Calculated properties

compound, symmetry, case, functional, calculated bandgap energy [eV]
Y2Se3, Pnma, +1% biaxial strain in the (001) plane, HSE06@PBE, 1.19